At the HSE06 level, N migration by the vacancy mechanism in zinc-blende GaAs (space group F-43m) (path: the lowest for long-range travel, on As's site, paired with a vacancy of As, charge +1) shows a migration energy of 2.63 eV.
According to r2SCAN, Co migration by the vacancy mechanism in TaC (space group Fm-3m) (on C's site, paired with a vacancy of C) (remark: not checked against measurements; activation energies built on it missed their lab check) has a migration energy for three-dimensional diffusion of 2.59 eV and a highest saddle-point energy for solute jumps, relative to the most stable solute–vacancy pair of 1.77 eV.
At the PBEsol level, Mg_{i} migration in wurtzite gallium nitride (space group P63mc) (path: the lowest for long-range travel, charge +2) (remark: not checked against measurements) shows a migration energy of 1.95 eV.
At the RPBE level, diffusion of the N self-interstitial in bulk WC-type TaN (remark: not checked against measurements) shows an Em of 2.42 eV.
At the PBEsol level, the Al adatom on Al/Cu-terminated θ-CuAl2(101) (terminating atoms displaced, lowest energy found at the periodicity of the truncated bulk) (remark: the same calculation in r2SCAN missed its lab check on pure metals' adatoms; this form of the face wouldn't be stable in equilibrium; the path runs obliquely to this direction) shows a migration energy Em for motion along [-1-11] of 0.62 eV, a ΔEf + ΔEm for diffusive transport along [-1-11], stoichiometric crystal at 300 °C of 1.20 eV, an energy barrier to migration at right angles to [-1-11] of 0.62 eV and an effective diffusion barrier across [-1-11], formation energy plus migration barrier, stoichiometric crystal at 300 °C of 1.20 eV.
According to RPBE, Si–vacancy pair on the Hf sublattice in hafnium disilicide (space group Cmcm) (remark: the same calculation in r2SCAN missed its lab check on diffusion in compounds; a lower path may exist) has an a-axis diffusion barrier of 3.19 eV, a Qa (E_f + Em), stoichiometric crystal at 300 °C of 5.21 eV, an activation energy for migration along [001] of 3.39 eV, an activation energy for diffusion along c (formation + migration), stoichiometric crystal at 300 °C of 5.41 eV and a migration barrier along the c axis relative to the lowest metastable state on the path of 3.12 eV.
According to PBEsol, the Ni vacancy on Al/Ni-terminated D513 Ni2Al3(01-11) (bulk-terminated, minimum-surface-energy termination) (remark: the same calculation in r2SCAN missed its lab check on pure metals' adatoms; this ideal face wouldn't be stable in equilibrium) has a migration energy Em for motion along [100] of 1.97 eV.
At the r2SCAN level, diffusion of the Si self-interstitial along the Σ11 (113)[1-10] symmetric tilt grain boundary in fluorite NiSi2 (remark: not checked against measurements) shows a ΔEm ([1-10]) of 1.20 eV and a ΔEm ([33-2]) of 1.86 eV.
At the PBEsol level, a single Lu adatom on the Lu-terminated (100) surface of C15-Al2Lu (bulk-terminated, minimum-surface-energy termination) (remark: the same calculation in r2SCAN missed its lab check on pure metals' adatoms; its lowest form is Lu on Al's site plus Al adatom; this ideal face wouldn't be stable in equilibrium) shows an activation energy for migration along the slower of two orthogonal surface axes of 1.34 eV, an activation energy of diffusion, formation plus migration (along the slower of two perpendicular surface axes, stoichiometric crystal at 300 °C) of 1.87 eV, a migration barrier counted from the lowest metastable state on its path (along the slower of two perpendicular surface axes) of 0.96 eV, a migration energy barrier ΔEm for the faster of two perpendicular axes in the surface plane of 0.99 eV, an activation energy of diffusion, formation plus migration (along the faster of two perpendicular surface axes, stoichiometric crystal at 300 °C) of 1.52 eV and a migration barrier counted from the lowest metastable state on its path (along the faster of two perpendicular surface axes) of 0.61 eV.
According to RPBE, a rhodium vacancy (V_{Rh}) in rhodium silicide (space group P213) (remark: the same calculation in r2SCAN missed its lab check on diffusion in compounds) has a migration energy of 2.55 eV and a diffusion activation energy Q, E_f + Em, stoichiometric composition at 300 °C of 3.57 eV.
At the r2SCAN level, an aluminum vacancy (V_{Al}) in Al5Mo (space group R-3c) (remark: this method missed its lab check on diffusion in compounds) shows an activation energy for migration within the ab plane of 0.52 eV, a basal-plane diffusion activation energy Q, E_f + Em, stoichiometric composition at 300 °C of 1.45 eV, an activation energy for migration along [001] of 0.76 eV and an activation energy for diffusion along c (formation + migration), stoichiometric crystal at 300 °C of 1.69 eV.
At the PBEsol level, vacancy-assisted diffusion of substitutional arsenic on phosphorus sites in zinc-blende indium phosphide (space group F-43m) (path: the lowest for long-range travel, charge +1) shows a migration energy of 2.13 eV.